Simulation summary

| Formula | Symmetry | Method | Remark | net magnetization [Bohr magnetons per atom] |
|---|---|---|---|---|
| FeAlNAs | P3m1, trigonal | SCAN | not the ground state | 1.12 |